[GGA-PBEsol] Ni2Fe2CoPd2 [Pm]: density = 9.848 g/cm³, mean distance to the nearest neighbour = 2.479 Å, lattice constant a = 4.462 Å, lattice constant b = 2.594 Å, lattice constant c = 14.69 Å, β of the conventional cell = 96.64 °
[r2SCAN+D3(BJ)] ordered Mo₀.₂₅W₀.₇₅Te₂ [No. 6]: density = 8.874 g/cm³, mean distance to the nearest neighbour = 2.740 Å, lattice constant a = 6.280 Å, lattice constant b = 3.499 Å, lattice constant c = 14.21 Å, β of the conventional cell = 90.75 °
[r²SCAN] TaNbAs2Se2 [C2/c]: density = 8.485 g/cm³, mean distance to the nearest neighbour = 2.638 Å, lattice constant a = 6.278 Å, lattice constant b = 12.27 Å, lattice constant c = 6.276 Å, β of the conventional cell = 109.6 °
[r²SCAN] AlIn₅As₄Sb₂ [No. 6]: density = 5.327 g/cm³, mean distance to the nearest neighbour = 2.619 Å, lattice constant a = 7.594 Å, lattice constant b = 4.382 Å, lattice constant c = 10.72 Å, β of the conventional cell = 90.01 °
[r²SCAN] CoFeSr₂N₄ [No. 36]: density = 5.157 g/cm³, mean distance to the nearest neighbour = 1.946 Å, lattice constant a = 5.532 Å, lattice constant b = 10.94 Å, lattice constant c = 7.365 Å, mean distance from Fe to its 4 nearest neighbours = 1.770 Å
[r²SCAN] Sn₃AuLi₂Sr₃ [No. 155]: density = 5.518 g/cm³, mean distance to the nearest neighbour = 3.053 Å, lattice constant a = 8.618 Å, lattice constant c = 11.65 Å, mean distance from Li to its 3 nearest neighbours = 2.878 Å, mean distance from Au to its 3 nearest neighbours = 2.862 Å
[HSE] Sr₆Te₄SSe [No. 12]: density = 4.576 g/cm³, mean distance to the nearest neighbour = 3.186 Å, lattice constant a = 7.995 Å, lattice constant b = 13.87 Å, lattice constant c = 7.994 Å, β of the conventional cell = 110.0 °
[HSE] Pt₂RbSe₂S [No. 12]: density = 6.978 g/cm³, mean distance to the nearest neighbour = 2.581 Å, lattice constant a = 12.47 Å, lattice constant b = 7.392 Å, lattice constant c = 7.838 Å, β of the conventional cell = 118.7 °